orthorhombic EuCm3V4O16 (space group No. 21) was studied in r²SCAN, where its electron mass (along a) equals 27 m_e.
Sc2O2S (space group Fddd) was studied in r²SCAN, where its electron mass (along c) equals 0.71 m_e, its electron mass (along a) equals 1.7 m_e and its electron mass (along b) equals 1.8 m_e.
Within r²SCAN+rVV10, orthorhombic C8H5KO4 (space group No. 29) is found to have an electron mass (along a) of 2.5 m_e and an electron mass (along c) of 7.8 m_e.
Within r²SCAN+rVV10, monoclinic Sb4O5F2 (space group No. 14) is found to have an electron mass (at 26° from the normal to the bc plane) of 1.9 m_e, an electron mass (along b) of 1.9 m_e and an electron mass (at 4° from [10−1]) of 3.7 m_e.
Within r²SCAN+rVV10, PuSeI (space group Pmmn) is found to have an electron mass (along b) of 5.6 m_e.
rhombohedral CsSrF3 (space group No. 167) was studied in r²SCAN, where its electron mass (in the ab plane) equals 0.48 m_e and its electron mass (along c) equals 0.46 m_e.
Rb3Tb2YO6 (space group C2/m) was studied in r²SCAN, where its electron mass (along a) equals 0.57 m_e, its electron mass (along b) equals 0.57 m_e and its electron mass (normal to the ab plane) equals 0.64 m_e.
triclinic C3H10Cl2N2O4 (space group No. 2) was studied in r²SCAN+rVV10, where its electron mass (at 7° from b) equals 2.0 m_e, its electron mass (at 6° from the normal to the ab plane) equals 2.9 m_e and its electron mass (at 5° from a) equals 4.5 m_e.
Within r²SCAN, RbErP2O7 (space group P21/c) is found to have an electron mass (at 13° from [10−1]) of 0.51 m_e, an electron mass (along b) of 0.53 m_e and an electron mass (at 6° from [101]) of 0.56 m_e.
K4YNp3S8 (space group R-3m) was studied in r²SCAN+rVV10, where its electron mass (in the ab plane) equals 0.38 m_e and its electron mass (along c) equals 0.75 m_e.
Within r²SCAN+rVV10, monoclinic C2H6N6 (space group No. 14) is found to have an electron mass (at 2° from [10−1]) of 12 m_e, an electron mass (at 21° from the normal to the bc plane) of 19 m_e and an electron mass (along b) of 34 m_e.
P3TeO9 (space group Cc) was studied in r²SCAN, where its electron mass (along b) equals 17 m_e, its electron mass (normal to the bc plane) equals 18 m_e and its electron mass (along c) equals 39 m_e.
Within r²SCAN+rVV10, triclinic HgC3NH4Br2 (space group No. 2) is found to have an electron mass (at 21° from a) of 1.1 m_e, an electron mass (at 18° from c) of 2.6 m_e and an electron mass (at 16° from the normal to the ac plane) of 4.8 m_e.
Within r²SCAN, rhombohedral Na3LiPb3O8 (space group No. 166) is found to have an electron mass (in the ab plane) of 0.31 m_e and an electron mass (along c) of 0.43 m_e.
tetragonal ordered Mg0.5Cd0.5Te (space group No. 122) was studied in r²SCAN+rVV10, where its electron mass (in the ab plane) equals 0.17 m_e and its electron mass (along c) equals 0.17 m_e.
Within r²SCAN+rVV10, tetragonal ordered RbBr0.8Cl0.2 (space group No. 139) is found to have an electron mass (in the ab plane) of 0.39 m_e and an electron mass (along c) of 0.40 m_e.
Within r²SCAN+rVV10, K2PrSmS4 (space group P2/m) is found to have an electron mass (at 6° from a) of 0.53 m_e, an electron mass (along b) of 0.54 m_e and an electron mass (at 6° from the normal to the ab plane) of 0.77 m_e.
monoclinic Cs3ScF6 (space group No. 14) was studied in r²SCAN, where its electron mass (at 10° from the normal to the ab plane) equals 0.47 m_e, its electron mass (along b) equals 0.49 m_e and its electron mass (at 10° from a) equals 0.52 m_e.
Within r²SCAN+rVV10, triclinic SbCNS3F6 (space group No. 2) is found to have an electron mass (at 21° from the normal to the bc plane) of 6.8 m_e and an electron mass (at 17° from [10−1]) of 23 m_e.
Within r²SCAN+U+rVV10, monoclinic MnPaI6 (space group No. 12) is found to have an electron mass (at 15° from the normal to the bc plane) of 4.4 m_e, an electron mass (at 15° from c) of 5.1 m_e and an electron mass (along b) of 38 m_e.
Within r²SCAN+rVV10, monoclinic C14H16O4Se (space group No. 15) is found to have an electron mass (at 2° from c) of 3.0 m_e, an electron mass (along b) of 5.3 m_e and an electron mass (at 2° from the normal to the bc plane) of 27 m_e.
tetragonal AgSnSeF (space group No. 129) was studied in r²SCAN, where its electron mass (in the ab plane) equals 0.48 m_e and its electron mass (along c) equals 1.4 m_e.
Within r²SCAN+rVV10, triclinic PtSe2F (space group No. 2) is found to have an electron mass (at 16° from [110]) of 0.19 m_e, an electron mass (at 18° from [1−10]) of 0.85 m_e and an electron mass (at 13° from the normal to the ab plane) of 1.2 m_e.
monoclinic AgTiF6 (space group No. 12) was studied in r²SCAN+rVV10, where its electron mass (along b) equals 20 m_e and its electron mass (at 4° from c) equals 34 m_e.